DFT results

crystal & symmetry & functional & L* value & a* (CIELAB colour) & CIELAB b* & CIELAB chroma C* \\
\hline
CaLa2Ag3 & P4/mmm & r2SCAN & 77 & -1 & 9 & 9 \\